compound	space group	system	method	remark	result
CN4Ti3V2	R3m, rhombohedral	+1.8% shear strain between [0001] and [1-100]	PBEsol	-	mean NN distance 2.054 Å; shortest Ti–X distance (X in the first shell) 2.055 Å; longest Ti–neighbour distance in the first coordination sphere 2.125 Å
AlLaS3	I-4m2, tetragonal	on the lattice of LaAlSe3	PBEsol	-	mean NN distance 2.610 Å; average first-shell bond length around the S site 2.661 Å
HfZrO4	P-4m2	+3% biaxial strain in the (001) plane, other dimensions held	PBE	-	mean NN distance 2.098 Å; shortest Hf–X distance (X in the first shell) 2.093 Å; longest Hf–neighbour distance in the first coordination sphere 2.093 Å
NbSeTe	P3m1, trigonal	+2.25% biaxial strain in the (0001) plane, other dimensions held	PBE+D3(BJ)	-	mean NN distance 2.688 Å; shortest Nb–X distance (X in the first shell) 2.604 Å; longest Nb–neighbour distance in the first coordination sphere 2.810 Å
HfN4TaTi2	P3m1, trigonal	+1.8% shear strain between [0001] and [1-100]	PBE	-	mean NN distance 2.160 Å; shortest Hf–X distance (X in the first shell) 2.197 Å; longest Hf–neighbour distance in the first coordination sphere 2.273 Å
ClNi2P	P-4m2, tetragonal	+3% biaxial strain in the (001) plane, other dimensions held	PBE	-	mean NN distance 2.242 Å; shortest Cl–X distance (X in the first shell) 2.415 Å; longest Cl–neighbour distance in the first coordination sphere 2.415 Å
O2Ti	Pbcn, orthorhombic	on the lattice of SnO2	r2SCAN	-	mean NN distance 1.896 Å; average distance from the Ti site to its 6 nearest neighbors 2.081 Å
Ti2Ta2Ru5Al	Amm2	+2% uniaxial strain along [001], other dimensions held	r2SCAN	-	mean NN distance 2.662 Å; shortest Ru–X distance (X in the first shell) 2.646 Å; longest Ru–neighbour distance in the first coordination sphere 3.146 Å
C2NbTa	R-3m, rhombohedral	-2.25% uniaxial strain along [1-100], other dimensions held	PBEsol	-	mean NN distance 2.186 Å; shortest Nb–X distance (X in the first shell) 2.198 Å; longest Nb–neighbour distance in the first coordination sphere 2.223 Å
Li4NbO4	I4/m, tetragonal	+3% uniaxial strain along [100], other dimensions held	PBEsol	-	mean NN distance 1.945 Å; shortest Nb–X distance (X in the first shell) 1.940 Å; longest Nb–neighbour distance in the first coordination sphere 1.942 Å
BiGaTa2Se8	P2	on the lattice of BiInTa2Se8	PBE+D3(BJ)	-	mean NN distance 2.550 Å; average distance from the Ga site to its 6 nearest neighbors 2.735 Å
calcite-type CNiO3	-	+4.5% shear strain between [11-20] and [1-100]	PBEsol	-	mean NN distance 1.438 Å; shortest Ni–X distance (X in the first shell) 2.010 Å; longest Ni–neighbour distance in the first coordination sphere 2.082 Å
Sc3SnC	Pm-3m	on the lattice of Sc3AlC	PBEsol	-	mean NN distance 2.421 Å; average distance from the Sn site to its 12 nearest neighbors 3.162 Å
Cl4Hf	P2/c, monoclinic	+1.5% biaxial strain in the (001) plane, other dimensions held	PBE+D3(BJ)	-	mean NN distance 2.377 Å; shortest Cl–X distance (X in the first shell) 2.309 Å; longest Cl–neighbour distance in the first coordination sphere 2.652 Å
AlSe2Tl	I4/mcm, tetragonal	on the lattice of TlGaSe2	LDA	-	mean NN distance 2.595 Å; average distance from the Al site to its 4 nearest neighbors 2.408 Å
Sb6SeTe8	Cm, monoclinic	+2.4% shear strain between [010] and [001]	PBE+D3(BJ)	-	mean NN distance 2.978 Å; shortest Se–X distance (X in the first shell) 2.798 Å; longest Se–neighbour distance in the first coordination sphere 2.856 Å
Fe2Ni2PdPt3	Pmm2, orthorhombic	on the lattice of Fe2Co3PdNi2	PBE	-	mean NN distance 2.490 Å; average distance from the Pt site to its 12 nearest neighbors 2.564 Å
S5SnW	C2, monoclinic	+1.5% shear strain between [010] and [100]	PBEsol	doubtful: the cells may differ in a second way, such as a distortion that only some of them made, so their differences needn't come from the stated change	mean NN distance 2.289 Å; shortest Sn–X distance (X in the first shell) 2.398 Å; longest Sn–neighbour distance in the first coordination sphere 2.457 Å
Ag3Zn3Sn2	Pmm2	+3.38% shear strain between [010] and [001]	PBE	-	mean NN distance 2.824 Å; shortest Ag–X distance (X in the first shell) 2.740 Å
AlLuO3	P3m1, trigonal	on the lattice of ScLuO3	PBE	-	mean NN distance 1.991 Å; average distance from the Al site to its 4 nearest neighbors 1.956 Å
Se4SnZr	-	two-dimensional (2D) nanosheet, on the lattice of TiSnSe4	PBEsol	-	mean NN distance 2.664 Å; thickness t measured between outermost atomic centres 3.299 Å; average distance from the Zr site to its 6 nearest neighbors 2.667 Å
O6PbSnY2	R-3, rhombohedral	on the lattice of La2PbSnO6	PBEsol	-	mean NN distance 2.188 Å; average distance from the Y site to its 6 nearest neighbors 2.326 Å
Ag3Au2In3	Pmm2, orthorhombic	-4.5% uniaxial strain along [100], other dimensions held	PBEsol	-	mean NN distance 2.865 Å; shortest In–X distance (X in the first shell) 2.848 Å; longest In–neighbour distance in the first coordination sphere 3.090 Å
F3MoN3Te	Cm, monoclinic	on the lattice of WMoN3F3	PBEsol	-	mean NN distance 1.677 Å; average distance from the Te site to its 6 nearest neighbors 2.347 Å